DFT results

crystal  space group  case  theory  result
RuRhCo₂Al₄  I4/mmm  (001) plane strained biaxially by +0.75%  HSE06 hybrid DFT  calculated energy band gap 0.00 eV
AlTe  Fm3̄m  keeping the InTe lattice  r2SCAN meta-GGA  calculated energy band gap 0.00 eV
Co₆TiSi₄  P6̄m2  pressure: 2 GPa  r2SCAN meta-GGA  average DOS within approximately ±0.4 eV of the Fermi level 0.679 states/eV per atom
Al₃B₂As₅  Imm2  -  MS0  calculated energy band gap 1.26 eV
Sr₂HgSn  Pm3̄m  -  PET-OMAD-S (machine-learned potential)  shear sound speed (polycrystalline) 1.731 km/s; Debye temperature derived from elastic moduli 181.9 K
Zr6ZnBi2  P-62m  -  mBEEF  E_f -0.43 eV per atom
Mo6Ru7  R-3m  -  DFT (PBEsol)  average DOS within approximately ±0.4 eV of the Fermi level 1.062 states/eV per atom
LaHfSbO₆  P312  (112̄0) plane strained biaxially by -1%  HSE06 hybrid DFT  calculated energy band gap 5.25 eV